We ran harmonic transition-state theory on RPBE//rev-vdW-DF2 on the conversion of adsorbed CHCHCCH(O)CH2CH2CCH and adsorbed oxygen into adsorbed CHCHCCH(O)CH2CH2CC and adsorbed OH on Rh(100) and found that its log10 of the forward rate constant in s⁻¹ (200 °C, per site at unit coverages) is 1.6, its log10 of the forward rate constant in s⁻¹ (300 °C, per site at unit coverages) is 3.6, its log10 of the forward rate constant in s⁻¹ (400 °C, per site at unit coverages) is 5.0 and its log10 of the backward rate constant in s⁻¹ (300 °C, per site at unit coverages) is 1.9. We ran harmonic transition-state theory on RPBE//rev-vdW-DF2 on the reaction Ni(dmap)2* → Ni(CH3N(CH3)CH2C(CH3)O)(dmap)* + H* on Ni/Si-terminated NiSi(111) precovered with 3.9 I per nm² (1.54 nm² cell, dmap: 1-dimethylamino-2-propoxide) (remark: the saddle has no imaginary mode on a rigid slab; may be too fast, as any rise to the separated fragments isn't counted) and found that its log10 of the forward rate constant in s⁻¹ (200 °C) is -8.7, its log10 of the forward rate constant in s⁻¹ (300 °C) is -4.8 and its log10 of the forward rate constant in s⁻¹ (400 °C) is -2.0. We ran harmonic transition-state theory on rev-vdW-DF2 on the step HBr* → Br* + H* on the Si-terminated Mo3Si(110) surface with a Br precoverage of 7.4 nm⁻² (1.35 nm² cell) (remark: this method missed its lab check on clean surfaces' barriers; the layer rearranges into a higher form than its reference, and a lower one may exist) and found that its log10 of the forward rate constant in s⁻¹ (200 °C) is 2.1, its log10 of the forward rate constant in s⁻¹ (300 °C) is 3.9, its log10 of the forward rate constant in s⁻¹ (400 °C) is 5.2, its log10 of the backward rate constant in s⁻¹ (300 °C, per site at unit coverages) is 4.2 and its log10 of the reaction probability per collision from the gas (300 °C, if the layer doesn't block it) is -8.5. We ran harmonic transition-state theory on r²SCAN+rVV10//rev-vdW-DF2 on CH3CHO* → CH3CO* + H* on the Al-terminated NiAl(100) surface (remark: the same calculation in rev-vdW-DF2 missed its lab check on barriers) and found that its log10 of the forward rate constant in s⁻¹ (200 °C) is 8.0, its log10 of the forward rate constant in s⁻¹ (300 °C) is 9.0, its log10 of the forward rate constant in s⁻¹ (400 °C) is 9.6, its log10 of the backward rate constant in s⁻¹ (300 °C, per site at unit coverages) is 5.4 and its log10 of the reaction probability per collision from the gas (300 °C) is 0.0. We ran harmonic transition-state theory on RPBE//rev-vdW-DF2 on the elementary step *HCOOH → *CHOH + *O on Ir(211) in the presence of 1.6 adsorbed MeCp per nm² (1.82 nm² cell) and found that its log10 of the forward rate constant in s⁻¹ (200 °C) is 6.2, its log10 of the forward rate constant in s⁻¹ (300 °C) is 7.3, its log10 of the forward rate constant in s⁻¹ (400 °C) is 8.1 and its log10 of the backward rate constant in s⁻¹ (300 °C, per site at unit coverages) is 2.2. When the decomposition of WOF4* to WF4* + O* over silicon-terminated tetragonal WSi2(112) with preadsorbed iodine (5.6 atoms/nm²) (1.24 nm² cell) is calculated with harmonic transition-state theory on RPBE//rev-vdW-DF2 (remark: the surface itself rearranges; the layer has a lower arrangement that the search missed; the layer rearranges into a higher form than its reference, and a lower one may exist; may include a further rebuilding of the surface; DFT didn't follow the whole path; may be too fast, as any rise to the separated fragments isn't counted; the reactant is unbound in this method, so this means little), the log10 of the forward rate constant in s⁻¹ (200 °C) is -29.1, the log10 of the forward rate constant in s⁻¹ (300 °C) is -22.0 and the log10 of the forward rate constant in s⁻¹ (400 °C) is -16.9. When the reaction MoH2Cp2* → MoH2(cyclo[CCHCHCHCH])(Cp)* + H* on Si-terminated tetragonal MoSi2(112) precovered with 4.8 I per nm² (1.65 nm² cell) is calculated with harmonic transition-state theory on r²SCAN+rVV10//rev-vdW-DF2 (remark: the same calculation in rev-vdW-DF2 missed its lab check on clean surfaces' barriers; the surface itself rearranges; the layer rearranges into a higher form than its reference, and a lower one may exist; may be too fast, as any rise to the separated fragments isn't counted), the log10 of the forward rate constant in s⁻¹ (200 °C) is 3.5, the log10 of the forward rate constant in s⁻¹ (300 °C) is 5.0 and the log10 of the forward rate constant in s⁻¹ (400 °C) is 6.1. When the surface reaction SiHI2(ads) → SiI2(ads) + H(ads) on ScSi(010) with mixed Sc/Si termination (c < a < b) is calculated with harmonic transition-state theory on r²SCAN+rVV10//rev-vdW-DF2 (remark: the same calculation in rev-vdW-DF2 missed its lab check on barriers; only an estimate, as no saddle converged; a reactant or product has no intact minimum; further bonds break past the saddle), the log10 of the forward rate constant in s⁻¹ (200 °C) is 9.8, the log10 of the forward rate constant in s⁻¹ (300 °C) is 10.4 and the log10 of the forward rate constant in s⁻¹ (400 °C) is 10.9.